Simulation summary

Calculations on a Sc–N defect pair ($\mathrm{Sc_{Al}}$–$\mathrm{N_{i}}$) in AlN (aluminum nitride) (charge -3, atom: Al with 5 N at 1.92 to 2.04 Å, 1.9 Å from the defect) with PBEsol ΔSCF on r²SCAN geometries (remark: such values missed their lab check, which had only other elements) yield a ΔBE(Al 2p) vs. defect-free bulk of -1.82 eV. With transition-state theory on HSE06-D3(BJ)//r²SCAN+rVV10, we obtain for the etch step (*O)2Si(OH)2 + H2O(g) + H2O(g) → (*O)Si(OH)3 + *OH + H2O(g) (H2O breaking the Si-O back bond, with a second H2O as the proton's relay; once the site has reacted with 1 H2O) on a-Si$_{2}$N$_{2}$O (1.7 NH$_{2}$ nm⁻², 3.4 OH nm⁻², 3.4 NH nm⁻²) (Si center with Si-O distances of 1.61, 1.62, 1.64 and 1.65 Å before reaction, 1.65 Å bond cleaved, 1.18 nm² simulation cell) (remark: r2SCAN+rVV10 missed its lab check on barriers; a higher saddle may lie on the way; its edge-sharing tetrahedra may be unusually reactive; one patch of a glass that a learned potential made; one site of one small amorphous model; the reference surface relaxed to a lower form; the surface is metastable, as it has a lower form) a common logarithm of the rate coefficient in s⁻¹ for crossing the barrier from the adsorbed state at 25 °C of -11.2, a common logarithm of the rate coefficient in s⁻¹ for crossing the barrier from the adsorbed state at 250 °C of -1.0 and a common logarithm of the rate coefficient in s⁻¹ for crossing the barrier from the adsorbed state at 600 °C of 4.4. Calculations on an Al–O defect pair ($\mathrm{Al_{La}}$–$\mathrm{O_{i}}$) in hexagonal lanthanum oxide [P$\bar{3}$m1, trigonal] (charge +1, spin 1/2, about C1 symmetry, nucleus: O with 4 La at 2.36 to 2.41 Å and 1 O at 2.71 Å, 2.71 Å from the atom with the most spin) with r²SCAN on HSE06 geometries yield a ¹⁷O C$_{Q}$ of -0.49 MHz and a Voronoi atomic spin population ρ of 0.044 electrons. With r²SCAN+rVV10, we obtain for the reaction Hf-O + NH3 → Hf-NH2 + H-O of one molecule with one Hf-O bond in a-Hf$_{2}$Si$_{2}$O$_{5}$N$_{2}$ (at one 2.24 Å bond picked for a low transition state, with the attacked Hf bonded to 6 O, and the leaving O to 1 Si and 2 Hf at angles of 98° and 142° to the bond, with the molecule beside it, before it reacts) (remark: a learned potential made the glass; other bonds change too) an attacked-Hf Bader charge of 2.61 e, an atoms-in-molecules (AIM) net charge of the leaving oxygen of -1.52 e, a Bader charge of the molecule-derived N of -1.43 e and an atoms-in-molecules (AIM) net charge of the transferred hydrogen of 0.49 e. Calculations on a Si–H defect pair ($\mathrm{Si_{C}}$–$\mathrm{H_{i}}$) in 4H-silicon carbide [P6$_{3}$mc, hexagonal] (h configuration on the C sublattice, M(q = 0) = 1 μ_B, M(q = -1) = 0 μ_B, with the q = -1 state metastable) with HSE06 (remark: one charge is never the lowest (negative U); such energies were too low in their lab check) yield a vertical emission energy for radiative capture of an electron by the defect in charge state 0 of 0.56 eV, a vertical optical ionization energy, electron to the conduction band, initial charge state -1 of 2.16 eV, a vertical emission energy for recombination of a valence band hole with the defect in charge state -1 of 0.98 eV and an optical ionization energy (vertical) for hole detrapping from charge 0 of 2.58 eV. Calculations on the aqueous oxidation of the Ge-H bond of Ge(GeH$_{3}$)$_{3}$-H (a germanium cluster model) by H$_{2}$O$_{2}$ with NH$_{3}$ (extra explicit H2O: 3, etchant: 1 M and preassociated, oxidation: single-step) with ωB97M-V/SMD//B3LYP-D4 (remark: this method missed its lab check; probably too high, as this functional overestimates saddles with a long O-O bond; ωB97M-V's barriers for Ge and SiGe are far above those from measured etch rates) yield an effective activation Gibbs energy at 25 °C (maximum rise above the lowest preceding minimum, reactants included) of 146.7 kJ/mol and a log10 of the per-bond transition state theory rate in s⁻¹ at 25 °C with 1 M preformed etchant complex of -12.9. With r²SCAN on r²SCAN+rVV10 geometries, we obtain for an F atom (bonded to Ge of the surface; F-surface Ge 1.80 Å) of reacted XeF2 (split into Xe (with no bond to the surface) and 2 × F (on Ge)) on H/Ge(100)-(2×1) (1 ML, one H per dimer atom) (surface coverage 0.78 nm⁻²) (remark: other products may be lower) a Bader charge on F in the ground state of -0.78 e, a F Bader charge (core-hole state, incl. hole charge) of -0.04 e and an increase in the adsorbate's Bader electron population with the core hole (an overestimate of the charge transfer) of 0.25. Calculations on Al(C2H5)3 adsorbed on Al/Rh-terminated RhAl(110) precovered with 9.9 F per nm² (1.01 nm² cell) with optB88-vdW//rev-vdW-DF2 (remark: the same calculation in rev-vdW-DF2 missed its lab check on clean surfaces; the surface itself rearranges; the layer rearranges into a lower form than its reference; it may split as it lands; the layer has a lower arrangement that the search missed; the search may have missed a lower arrangement of the layer; may include a further rebuilding of the surface) yield an E$_{ad}$ (negative = bound) of -2.42 eV. Calculations on a lone Zr ad-atom on Os(0001) with PBEsol (remark: the same calculation in r2SCAN+rVV10 missed its lab check on barriers) yield a minimum activation energy for surface diffusion by hopping of 0.416 eV. With r2SCAN, we obtain for an interstitial F atom ($\mathrm{F_{i}}$) in MoSi$_{2}$ (molybdenum disilicide) [I4/mmm, tetragonal] (lowest-energy site, F coordinated by 1 Si and 1 Mo) (remark: rough, from a coarse k-mesh) a trace of the relaxation volume tensor of 16.2 Å³. With LC-ωPBE-D3(BJ)/SMD//B3LYP-D4, we obtain for rupture of the Si-O bond of Si(OH)$_{2}$-O in cyclic Si(OH)$_{2}$O(SiH$_{2}$O)$_{3}$ by H$_{2}$PO$_{4}$⁻ in water, Si(OH)$_{2}$O(SiH$_{2}$O)$_{3}$ serving as a cluster model of SiO$_{2}$ (3 additional explicit water molecules, 1 M etchant, associative pathway, not the lowest path found) (remark: this method missed its lab check) an effective activation Gibbs energy at 25 °C (maximum rise above the lowest preceding minimum, reactants included) of 67.2 kJ/mol. With r2SCAN, we obtain for W diffusion along the (20-21)[1-210] symmetric tilt grain boundary in hcp Ru (remark: this method missed its lab check) a vacancy-mediated migration barrier of substitutional W on Ru sites along [1$\bar{2}$10], as an W–vacancy pair of 1.29 eV and a vacancy-mediated migration barrier of substitutional W on Ru sites along [10$\bar{1}$$\bar{4}$], as an W–vacancy pair of 2.53 eV. Calculations on an O atom (neighbours Ga at 1.83 Å (which has 4 O), Ga at 1.86 Å (4 O), In at 2.27 Å (5 O); 3.31 Å from the defect) at an O vacancy (charge 0; the missing O was bonded to 3 Ga; nearest metals Ga at 1.7 Å, Ga at 2.2 Å, Ga at 2.2 Å, Ga at 3.4 Å and Ga at 3.5 Å) in a-InGaO (In:Ga = 1:5) (broadened by 1 eV, energy scale aligned to the experimental peak of ZnO) with LAK with a full core hole on r²SCAN geometries (remark: such values missed their lab check; a learned potential made the glass; includes a lasting rearrangement of the glass) yield a rising-edge energy at 0.25 Mb in the O K-edge absorption spectrum of 532.37 eV, an E$_{centroid}$ (O K-edge XAS, 528–548 eV) of 538.57 eV, an O K-edge XAS peak position (1st of 3 peaks) of 534.1 eV, an energy of the 2nd of 3 peaks in the O K-edge XANES of 540.0 eV and an E$_{peak}$ (O K-edge absorption, peak 3 of 3) of 544.8 eV. With binary-encounter-Bethe (BEB) theory on G0W0 levels//ωB97X-D3(BJ), we obtain for gaseous InH2 (name: indium dihydride) (remark: not checked against measurements) a rate coefficient for ionization by electron impact (Maxwell–Boltzmann distribution, k_BT_e = 2 eV) of 5.2e-16 m³/s, a rate coefficient for ionization by electron impact (Maxwell–Boltzmann distribution, k_BT_e = 3 eV) of 2.8e-15 m³/s, a rate coefficient for ionization by electron impact (Maxwell–Boltzmann distribution, k_BT_e = 5 eV) of 1.3e-14 m³/s and a rate coefficient for ionization by electron impact (Maxwell–Boltzmann distribution, k_BT_e = 10 eV) of 5.1e-14 m³/s. With HSE06, we obtain for Si self-diffusion along the Σ3 (112)[1-10] symmetric tilt grain boundary in diamond-cubic Si (Q = 0) (remark: not checked against measurements) an energy barrier for silicon-vacancy migration parallel to [1$\bar{1}$0] of 1.22 eV, an energy barrier for silicon-vacancy migration parallel to [11$\bar{1}$] of 1.65 eV, an E$_{m}$^SIA along [1$\bar{1}$0] for Si of 0.42 eV and an E$_{m}$^SIA along [11$\bar{1}$] for Si of 1.56 eV. With r²SCAN+rVV10, we obtain for tetragonal SrTiO$_{3}$(001) with SrO termination, initially bare, after uptake of 7.4 HF/nm² (surface unit cell of 1.21 nm²) (remark: a rebuilt layer, which a real surface needn't reach) a mean QTAIM (Bader) atomic charge in the starting surface, surface Sr subsequently bonded to 2 added F of 1.61 e, a mean net atomic charge (Bader) after modification, surface Sr with 2 added F neighbors of 1.66 e, a mean Sr–O back-bond length before modification, for back bonds that stay intact, surface Sr bonded to 2 of the added F of 2.672 Å and a d$_{bb}$(Sr–O), mean over intact back bonds, after modification, surface Sr bonded to 2 added F of 2.737 Å. With rev-vdW-DF2, we obtain for Au_2 on a bare (110)-oriented rutile TiO$_{2}$ substrate (lowest-lying isomer found, unreacted with the support) (remark: the same calculation in r2SCAN+rVV10 missed its lab check; depends on the slab's thickness) an energy gain per atom on clustering of isolated adatoms (positive if clustering is favourable) of 1.25 eV, a ΔE for detaching one adatom to infinite separation on the surface of 2.50 eV, a formation energy per atom relative to the bulk metal of 1.36 eV and an E$_{b}$ = (E$_{slab}$ + n E$_{atom}$ − E$_{cluster}$/slab)/n of 2.01 eV. With HSE06 + a hydrogenic model with r²SCAN's band mass, we obtain for a Na substitutional on Cd ($\mathrm{Na_{Cd}}$) in CdTe (cadmium telluride) (remark: spin-orbit coupling matters here, and is left out; not checked against measurements) an E(0/-) - E$_{VBM}$ of 0.07 eV and an E$_{CBM}$ - E(0/-) of 1.50 eV. When CdTe (F-43m) is measured, the defect level above the valence band is 58.8 meV, or 0.0588 eV (for Na, acceptor) and the defect level above the valence band is 58.7 meV (for Na, acceptor on Cd site, 1s3/2 ground state). Calculations on the Si–C cleavage reaction Si(OH)$_{2}$F–CH$_{3}$ + F⁻ + NH$_{4}$⁺ in water (cluster model of low-k OSG) (3 extra explicit H2O, [preassociated etchant] = 1 M, associative mechanism) with PBE0-D3(BJ)/SMD//B3LYP-D4 (remark: this method missed its lab check) yield an effective activation Gibbs energy at 25 °C (maximum rise above the lowest preceding minimum, reactants included) of 164.6 kJ/mol and a log10 of the per-bond transition state theory rate in s⁻¹ at 25 °C with 1 M preformed etchant complex of -16.1. With CCSD(T)//ωB97X-D3(BJ), we obtain for the gas-phase dissociative electron attachment e⁻ + GaCl2(NMe3) → GaCl(NMe3) + Cl⁻ (remark: not checked against measurements) an E$_{th}$ (thermochemical, 0 K) of -0.85 eV. Calculations on the etch step F2(g) → F (on 1 O) + F (on 2 Zn) (F2 breaking its F-F bond) on amorphous InGaZnO$_{4}$ (bare surface) (1.16 nm² supercell) with RPBE//r²SCAN+rVV10 (remark: not checked against measurements; a lower product lies off this path; one patch of a glass that a learned potential made) yield a relative energy of the product (separated reactants = 0) of -2.21 eV. Calculations on the reaction RuO4* → RuO3* + O* on Ru/Si-terminated CsCl-type RuSi(110) precovered with 16.5 Ru per nm² (0.97 nm² cell) with rev-vdW-DF2 (remark: this method missed its lab check on clean surfaces' barriers; the surface itself rearranges; the program warned about an electronic state) yield an apparent activation energy relative to the gas-phase reactant of -6.70 eV and a transition-state destabilization relative to the clean surface, both energies referenced to the gas (positive = less stable) of -2.84 eV. With HSE06, we obtain for substitutional N on an O site near the amorphous Al$_{2}$O$_{3}$/amorphous InGaZnO$_{4}$ interface (at a depth of 1.8 Å in amorphous InGaZnO$_{4}$ from interface 2, with 2 In and 2 Zn nearest neighbors) (remark: one site in one model) a net spin polarization N↑ − N↓ in charge state +4 of 1 μB, a closest-neighbor bond length of the N atom, to O, charge state +4 of 1.279 Å, a net atomic charge on the N atom from IAO population analysis, charge state +4 of -0.07 e and a largest local magnetic moment by Hirshfeld analysis, on N, charge state +4 of 0.47 μB. Calculations on N on B's site next to a vacancy of B in h-BN [P63/mmc] (at the measured lattice, charge 0, spin 1/2, about Cs symmetry, nucleus: N with 2 B at 1.39 Å, with the most spin) with r²SCAN on HSE06 geometries (remark: in a test radical the isotropic part was over 25% off the all-electron value) yield a ¹⁴N isotropic hyperfine coupling constant of 110 MHz and a ¹⁴N anisotropic hyperfine constant b (A∥ = a + 2b) of 24.6 MHz.